Calculated properties

| formula | system | method | remark | result |
|---|---|---|---|---|
| ruthenium (0001) surface with an ordered (2×2) oxygen adlayer in hcp hollows at 1/4 monolayer coverage | reaction Ru(tmm)(CO)3 → C7H5O3Ru* + H* (by C-H scission, on the surface's metal atoms; Ru(tmm)(CO)3 = tricarbonyl(trimethylenemethane)ruthenium) at a full inhibitor layer of (dimethylamino)trimethylsilane (bound by SiMe3(NMe2) → SiC3H9* + C2H6N*; 1.1 per nm²), surface cell area 1.76 nm², p = 10 Pa | transition-state theory on r2SCAN+rVV10 | not checked against measurements; assumes that the H is carried off; no path to this product was searched; the inhibitors move aside, over an unknown barrier; with estimated vibrations | log10 of the site-normalised net rate (s⁻¹) at 150 °C, parallel reactions not considered 4.2; log10 of the site-normalised net rate (s⁻¹) at 250 °C, parallel reactions not considered 4.2; log10 of the site-normalised net rate (s⁻¹) at 350 °C, parallel reactions not considered 4.1 |
| amorphous HfO2 with 6.7 OH per nm² | reaction O-H* + HfCp(OMe)3 → O-Hf(C5H5)(OMe)2* + MeOH (HfCp(OMe)3 = (cyclopentadienyl)trimethoxohafnium) at a full inhibitor layer of bis(dimethylamino)dimethylsilane (bound by SiMe2(NMe2)2 + H* → SiC4H12N* + C2H7N; 1.7 per nm²), 1.19 nm² cell, gas at 10 Pa | transition-state theory on ωB97M-V//r2SCAN+rVV10 | not checked against measurements; from a constrained structure, not a true saddle; includes a rearrangement of the surface; one patch of a glass that a learned potential made; the top may be a constrained point on the way into the layer; with estimated vibrations | log10 of the site-normalised net rate (s⁻¹) at 150 °C, parallel reactions not considered -4.5; log10 of the site-normalised net rate (s⁻¹) at 250 °C, parallel reactions not considered -4.9; log10 of the site-normalised net rate (s⁻¹) at 350 °C, parallel reactions not considered -5.1 |
| bare Cu(111) slab | reaction HfCp2Me2 → Hf(C5H5)2Me* + Me* (HfCp2Me2 = bis(cyclopentadienyl)dimethylhafnium) at a full inhibitor layer of acetic acid (bound by AcOH → C2H3O2* + ½ H2; 6.7 per nm²), less one molecule per cell,, surface cell area 1.48 nm², p = 10 Pa | transition-state theory on optB88-vdW//r2SCAN+rVV10 | not checked against measurements; an unconfirmed saddle; the inhibitors move aside, over an unknown barrier; the product can fall back, so it assumes a further step that takes 1 s; with estimated vibrations | log10 of the site-normalised net rate (s⁻¹) at 150 °C, parallel reactions not considered -22.1; log10 of the site-normalised net rate (s⁻¹) at 250 °C, parallel reactions not considered -20.6; log10 of the site-normalised net rate (s⁻¹) at 350 °C, parallel reactions not considered -19.5 |
| clean (100) surface of TiN | reaction [C6H6N]* + ZrCp(NMe2)3 → NMe2* + [C6H6N]Zr(C5H5)(NMe2)2 (ZrCp(NMe2)3 = (cyclopentadienyl)tris(dimethylamido)zirconium) at a full inhibitor layer of aniline (bound by aniline → C6H6N* + ½ H2; 4.5 per nm²), surface cell area 1.78 nm², p = 10 Pa | transition-state theory on rev-vdW-DF2//r2SCAN+rVV10 | not checked against measurements; from a constrained structure, not a true saddle; its electronic state is in doubt; the final products' energy is unknown; with estimated vibrations | log10 of the site-normalised net rate (s⁻¹) at 150 °C, parallel reactions not considered -71.7; log10 of the site-normalised net rate (s⁻¹) at 250 °C, parallel reactions not considered -59.3; log10 of the site-normalised net rate (s⁻¹) at 350 °C, parallel reactions not considered -50.9 |
| methylated a-SiO2 (SiOCH model) with 2.8 Si-CH3 and 1.4 OH per nm² | reaction [C7H18NO2Si]* + Ru(tmm)(CO)3 → [C7H18NO2Si]Ru(tmm)(CO)2* + CO (Ru(tmm)(CO)3 = tricarbonyl(trimethylenemethane)ruthenium) at a full inhibitor layer of (3-aminopropyl)triethoxysilane (bound by APTES + H* → SiC7H18NO2* + C2H6O; 0.7 per nm²), surface cell area 1.45 nm², p = 10 Pa | transition-state theory on rev-vdW-DF2//r2SCAN+rVV10 | not checked against measurements; an unconfirmed saddle; one patch of a glass that a learned potential made; the slab may have a lower form; with estimated vibrations | log10 of the site-normalised net rate (s⁻¹) at 150 °C, parallel reactions not considered -15.8; log10 of the site-normalised net rate (s⁻¹) at 250 °C, parallel reactions not considered -12.9; log10 of the site-normalised net rate (s⁻¹) at 350 °C, parallel reactions not considered -10.9 |
| non-crystalline Al2O3 with 7.2 surface OH groups per square nanometer | reaction C10H23OSi* + H2 → C10H24OSi + H* at a full inhibitor layer of (dimethylamino)dimethyl(octyl)silane (bound by SiMe2(nOct)(NMe2) + H* → SiC10H23* + C2H7N; 2.7 per nm²), surface cell area 1.11 nm², p = 10 Pa | transition-state theory on rev-vdW-DF2//r2SCAN+rVV10 | r2SCAN+rVV10 missed its lab check on layers' densities and losses; crowded by its periodic images; includes a surface proton's move; one patch of a glass that a learned potential made; the loss may only thin the layer; the slab has a lower form | log10 of the site-normalised net rate (s⁻¹) at 150 °C, parallel reactions not considered -17.9; log10 of the site-normalised net rate (s⁻¹) at 250 °C, parallel reactions not considered -13.9; log10 of the site-normalised net rate (s⁻¹) at 350 °C, parallel reactions not considered -11.2; log10 of the site-normalised net rate (s⁻¹) at 450 °C, parallel reactions not considered -9.3 |
| bare W(110) | reaction MoO2(acac)2 → C10H13MoO6* + H* (by C-H scission; MoO2(acac)2 = bis(acetylacetonato)dioxomolybdenum) at a full inhibitor layer of butanethiol (bound by BuSH → C4H9S* + ½ H2; 6.1 per nm²), less one molecule per cell,, 1.48 nm² cell, gas at 10 Pa | transition-state theory on rev-vdW-DF2//r2SCAN+rVV10 | not checked against measurements; an unconfirmed saddle; assumes that the H is carried off; the reference layer relaxed to a lower form; with estimated vibrations | log10 of the site-normalised net rate (s⁻¹) at 150 °C, parallel reactions not considered -13.1; log10 of the site-normalised net rate (s⁻¹) at 250 °C, parallel reactions not considered -11.7; log10 of the site-normalised net rate (s⁻¹) at 350 °C, parallel reactions not considered -10.8 |